NaBrO₂ (sodium bromite) (P2₁/c, no. 14) / r2SCAN meta-GGA / m*h,a: 3.5 m0 / mh* (⊥ ab plane): 6.9 m0 / effective mass of holes in the b direction: 7.4 m0
AgPtY₂ (Fm3̄m, no. 225) / r2SCAN meta-GGA / Drude plasma energy ħΩ_p: 5.27 eV / r.m.s. Fermi speed: 6.35 ×10⁵ m/s / ρ0 × λ: 11.4 ×10⁻¹⁶ Ω m²
InBiGeO₅ (C2/c, no. 15) / r2SCAN meta-GGA / Bi-site Vzz: -65.2 ×10²¹ V/m² / electric field gradient asymmetry η at the bismuth nucleus: 0.66 / magnitude of CQ(Bi): 666 MHz / highest ν_NQR(Bi): 107 MHz / In-site Vzz: -19.0 ×10²¹ V/m² / electric field gradient asymmetry η at the indium nucleus: 0.86
Bi₂Pb₂Se₅ (P3̄m1, no. 164) / r²SCAN+rVV10 / 6s-projected electron count per Pb site in the occupied bands: 1.9 / Pb 6s-band center vs. VBM (occupied states): -7.37 eV / 6p-projected electron count per Pb site in the occupied bands: 1.6 / 6s-projected electron count per Bi site in the occupied bands: 2.0 / Bi 6s-band center vs. VBM (occupied states): -10.48 eV / 6p-projected electron count per Bi site in the occupied bands: 2.3
CdRb₂AsH (P2₁/m, no. 11) / r²SCAN+rVV10 / cell volume per atom: 30 Å3/atom
Ir₄NiMo₅ (P4/mmm, no. 123) / r2SCAN meta-GGA / electronic density of states at the Fermi level N(EF): 0.62 per eV per atom
La3RuI3 (P21/m) / r²SCAN+rVV10 / 450 nm reflectance: 30 % / 550 nm reflectance: 27 % / 633 nm reflectance: 26 % / 650 nm reflectance: 25 %
Mn₃Cr₂TiP₆O₂₄ (P1, no. 1) / r²SCAN+U shifted to the HSE06 gap / refractive index extrapolated to infinite wavelength: 1.93 / optical permittivity ε_opt: 3.73 / refractive index at a wavelength of 589 nm: 1.90 / birefringence Δn at long wavelengths: 0.077 / birefringence (λ = 589 nm): 0.117 / threshold energy for direct absorption of 1 per micrometer: 1.40 eV